Computed values

Within r²SCAN+D3(BJ), F5Nb (P4/n, no. 85) (at 3 gigapascals) (remark: doubtful) is found to have a hole effective mass m_h* harmonically averaged over directions of 5.709 m0.

Within r²SCAN+rVV10, r-BN (at 6 gigapascals) (remark: doubtful) is found to have a hole effective mass m_h* harmonically averaged over directions of 0.892 m0.

AuCuK2Te2 (C2/m, no. 12) was studied in DFT-PBEsol, where its hole effective mass m_h* harmonically averaged over directions equals 0.308 m0.

Within r²SCAN+D3(BJ), In5Ga3Te8 (P3m1) is found to have a hole effective mass m_h* harmonically averaged over directions of 0.230 m0.

Within SCAN, AgAuLa2O4 (P-1, no. 2) ([010] axis strained uniaxially by +2%) (remark: doubtful) is found to have a hole effective mass m_h* harmonically averaged over directions of 0.857 m0.

Au2MoO4 (Fd-3m, no. 227) was studied in LAK, where its hole effective mass m_h* harmonically averaged over directions equals 2.741 m0.

Within DFT (r2SCAN), As4Pt4Zr3 (I-42m, no. 121) is found to have a hole effective mass m_h* harmonically averaged over directions of 0.281 m0, a VRH shear modulus G of 43.43 GPa, a polycrystalline Young's modulus (Hill) of 116.7 GPa, an elastic stiffness constant C11 of 165.2 GPa and an elastic stiffness constant C12 of 105.5 GPa.

Within optB88-vdW, C8H18N2Se4 (C2/m, no. 12) (with the lattice vectors of C8H18N2S4) is found to have a hole effective mass m_h* harmonically averaged over directions of 3.275 m0.